First-principles data

Compound, System, Theory, Remark, Segregation energy from a substitutional site in bulk Mo (negative if bound) [eV]
S segregated at the Σ5 (210)[001] symmetric tilt grain boundary in bcc Mo, "substituting for Mo 0.6 Å from the boundary plane, one solute atom per 0.89 nm²", r2SCAN meta-GGA, this method missed its lab check; the solute relaxes over 1 Å off that site, -2.65